{"formula": "BaPtZn3", "sg": "Cmc21", "case": "(0 1 0) surface plane, 18.0 Å thin film", "xc": "r2SCAN+SOC", "remark": "doubtful: the cells may differ in a second way, such as a distortion that only some of them made, so their differences needn't come from the stated change", "work function [eV]": 2.8}
{"formula": "HfTiSSe3", "sg": "Pm", "case": "2D slab, layer count 2", "xc": "DFT-LDA", "work function [eV]": 5.7}
{"formula": "AgCu9", "sg": "P4/mmm", "case": "(1 1 0) surface plane, 5.5 Å thin film", "xc": "DFT (PBEsol)", "work function [eV]": 4.8}
{"formula": "Mn3Ni", "sg": "P63/mmc", "case": "(10-10) surface plane, 8.5 Å thin film", "xc": "vdW-DF2", "work function [eV]": 5.1}
{"formula": "CaVGe3", "sg": "P63/mmc", "case": "(11-20) surface plane, 9.2 Å thin film", "xc": "r2SCAN meta-GGA", "remark": "doubtful: the cells may be in different spin or electronic states, so their differences needn't come from the stated change", "work function [eV]": 4.4}
{"formula": "VCo3Ni4", "sg": "I4/mmm", "case": "(1 0 0) surface plane, 5.2 Å thin film", "xc": "DFT (PBEsol)", "remark": "doubtful", "work function [eV]": 4.8}
{"formula": "Zr6Zn5In", "sg": "Immm", "case": "(0 0 1) surface plane, 13.1 Å thin film", "xc": "DFT (PBEsol)", "work function [eV]": 3.9}
{"formula": "Fe2Co4CGe2", "case": "thin (101)-oriented layer, film thickness ~12 Å, {111}-oriented with respect to the parent cubic axes, Ir in place of the outermost Co", "xc": "HSE06 hybrid DFT", "remark": "doubtful", "work function [eV]": 4.5}